DFT results

Formula  Space group  System  Method  Remark  Result
Ge3Si2C  I-4m2  neutral Si vacancy, 54-atom cell, from the pure elements  SevenNet-l3i5 (machine-learned potential)  doubtful: it relaxed to a cell whose proportions differ from the given one's by over 8%  E_f 0.34 eV
Sc10Ge3Te3  P-62m  Zr_{Sc} defect (next to 3 Ge, 10 Sc and 2 Te), 1 in 20  r2SCAN  -  substitution energy E_sub 0.23 eV